Calculated properties

diffusion of the interstitial O along the (110) twin boundary in MnP-type NiSi was studied in r²SCAN (remark: not checked against measurements; some host atoms leave their sites in the lowest form), where its segregation energy relative to the same defect in bulk NiSi (negative = favourable) equals -0.76 eV.